{"formula": "monoclinic La4YLuO9", "sg": "No. 8", "xc": "GGA-PBEsol", "remark": "doubtful", "harmonic average of the effective mass of holes over crystal directions [mₑ]": 2.317}
{"formula": "trigonal Hf2S2SeTe", "sg": "No. 156", "case": "at the lattice parameters of Mo2S2SeTe", "xc": "PBE+D3(BJ)", "mean NN distance [Å]": 2.567, "mean Hf-site bond distance (CN = 6) [Å]": 2.617}
{"formula": "monoclinic HfZr2WC4", "sg": "No. 8", "case": "+1% strain along the [001] axis, no transverse cell relaxation", "xc": "GGA-PBE", "calculated bandgap [eV]": 0.00}
{"formula": "tetragonal HfZrGe2O8", "sg": "No. 119", "xc": "SevenNet-0 (machine-learned potential)", "heat of formation [eV atom⁻¹]": -2.57}
{"formula": "SnBrI", "case": "sheet, on the lattice of PbBrI", "xc": "HSE06@PBE", "calculated bandgap [eV]": 2.79}
{"formula": "tetragonal Cu2CdTiS4", "sg": "No. 121", "case": "-1.5% (110) biaxial strain", "xc": "GGA-PBEsol", "lowest zone-centre optic mode frequency (negative when imaginary) [cm-1]": 53.98}
{"formula": "ZnSnO3", "sg": "R32", "case": "started as R32", "xc": "PW91", "harmonic average of the effective mass of holes over crystal directions [mₑ]": 1.698}
{"formula": "monoclinic YSc2InN4", "sg": "No. 10", "case": "under uniaxial strain of -0.5% in the [001] direction", "xc": "GGA-PBEsol", "electron band mass [mₑ]": 0.28}